DFT results

An O atom (bonded to 1 In, 1 Ga and 2 Zn at 1.92 to 2.22 Å) in amorphous In-Ga-Zn oxide (In:Ga:Zn = 1:4:1) (defect-free, quenched sample 3) was studied in HSE06 on r²SCAN geometries (remark: such values missed their lab check; a learned potential made the glass; the sign means little, as η is near 1), where its ¹⁷O C_Q equals 2.09 MHz.

Within DFT (r2SCAN), an O atom (bonded to 2 In and 2 Zn; 2.76 Å from the defect) at an O vacancy (charge +2; the missing O was bonded to 2 In and 2 Zn; nearest metals Zn at 2.2 Å, Zn at 2.7 Å, In at 2.8 Å, In at 3.0 Å and Zn at 3.1 Å) in a-In-Zn-O (cation ratio In:Zn = 1:2) (remark: such values missed their lab check; a learned potential made the glass) is found to have a ¹⁷O C_Q of -1.69 MHz and a quadrupole asymmetry parameter η of 0.48.

Within HSE06 on r²SCAN geometries, an O atom (bonded to 2 In and 1 Ga at 1.84 to 2.17 Å) in amorphous In-Ga-Zn-O (In:Ga:Zn = 2:1:2) (quenched, defect-free, sample ID 5) (remark: such values missed their lab check; a learned potential made the glass) is found to have a ¹⁷O C_Q of 5.85 MHz.

An O atom (bonded to 2 In and 1 Ga; 2.56 Å from the defect) at interstitial H (charge +1; as a hydroxyl; nearest metals In at 2.5 Å, In at 2.6 Å, In at 2.8 Å, In at 2.9 Å and Ga at 3.1 Å) in amorphous In-Ga-Zn oxide (In:Ga:Zn = 2:3:1) was studied in HSE06 on r²SCAN geometries (remark: such values missed their lab check; a learned potential made the glass), where its ¹⁷O C_Q equals 6.51 MHz.